Formula	System	Functional	Remark	Result
CH3 adlayer on the Ir(111) surface	periodic surface cell of 1.03 square nanometres	rev-vdW-DF2	-	mean adsorption energy per adsorbate (negative if bound) (10.7 per nm²) -1.74 eV
an adlayer of dmbd on Ru/Si-terminated CsCl-type RuSi(110)	1.7 nm² cell, dmbd: 2,3-dimethylbutadiene	r2SCAN+rVV10//rev-vdW-DF2	not checked against measurements	mean adsorption energy per adsorbate (negative if bound) (0.6 per nm²) -1.61 eV; mean adsorption energy per adsorbate (negative if bound) (1.2 per nm²) -1.54 eV; mean adsorption energy per adsorbate (negative if bound) (1.8 per nm²) -1.37 eV; mean adsorption energy per adsorbate (negative if bound) (2.4 per nm²) -1.18 eV
adlayer of AlF on the Al-terminated (110) surface of Al3Ta	periodic surface cell of 1.4 square nanometres	rev-vdW-DF2	not checked against measurements; at best metastable in rev-vdW-DF2; lies above a mixture of thinner and denser layers in rev-vdW-DF2	mean adsorption energy per adsorbate (negative if bound) (6.5 per nm²) -1.79 eV
adlayer of tmeda on Ni(111)	0.85 nm² cell, tmeda: tetramethylethylenediamine	r2SCAN+rVV10//rev-vdW-DF2	not checked against measurements	mean adsorption energy per adsorbate (negative if bound) (1.2 per nm²) -1.92 eV; mean adsorption energy per adsorbate (negative if bound) (2.4 per nm²) -1.27 eV
adsorbed 1,5-COD layer on Pt(111)	1.29 nm² cell, cod: 1,5-cyclooctadiene	RPBE//rev-vdW-DF2	not checked against measurements	mean adsorption energy per adsorbate (negative if bound) (0.8 per nm²) -0.20 eV; mean adsorption energy per adsorbate (negative if bound) (1.6 per nm²) 0.19 eV; mean adsorption energy per adsorbate (negative if bound) (2.3 per nm²) 0.16 eV; mean adsorption energy per adsorbate (negative if bound) (3.1 per nm²) 0.05 eV
adlayer of iPr-dad on Si-terminated NiSi2(111)	1.54 nm² cell, iPr-dad: 1,4-diisopropyl-1,4-diazabutadiene	optB88-vdW//rev-vdW-DF2	not checked against measurements; the surface itself rearranges; a forced packing, past saturation	mean adsorption energy per adsorbate (negative if bound) (2.6 per nm²) -1.27 eV; mean adsorption energy per adsorbate (negative if bound) (3.3 per nm²) 0.23 eV
AlF adlayer on the Rh(111) surface	periodic surface cell of 1.01 square nanometres	rev-vdW-DF2	not checked against measurements; lies above a mixture of thinner and denser layers in rev-vdW-DF2	mean adsorption energy per adsorbate (negative if bound) (4.0 per nm²) -3.47 eV; mean adsorption energy per adsorbate (negative if bound) (6.0 per nm²) -3.42 eV; mean adsorption energy per adsorbate (negative if bound) (9.9 per nm²) -3.45 eV
AlCl/CoAl(110), Al/Co-terminated surface	periodic surface cell of 0.91 square nanometres	optB88-vdW//rev-vdW-DF2	not checked against measurements; lies above a mixture of thinner and denser layers in rev-vdW-DF2	mean adsorption energy per adsorbate (negative if bound) (2.2 per nm²) -2.94 eV; mean adsorption energy per adsorbate (negative if bound) (3.3 per nm²) -2.96 eV; mean adsorption energy per adsorbate (negative if bound) (4.4 per nm²) -2.98 eV; mean adsorption energy per adsorbate (negative if bound) (5.5 per nm²) -3.00 eV